Computed values

transition-state theory on optB88-vdW//r2SCAN+rVV10 gives bis(ethylcyclopentadienyl)ruthenium adsorbed on a full inhibitor layer of diethyl disulfide (bound by Et2S2 → 2 C2H5S*; 2.5 per nm²), less one molecule per cell, on bare Ru(0001) surface (1.57 nm² cell) (remark: not checked against measurements; with estimated vibrations) a Arrhenius activation energy of molecular desorption (250 °C) of 1.14 eV, a log10 of the rate constant of molecular desorption in s⁻¹ (150 °C) of 4.6, a log10 of the rate constant of molecular desorption in s⁻¹ (250 °C) of 7.2 and a log10 of the rate constant of molecular desorption in s⁻¹ (350 °C) of 9.0.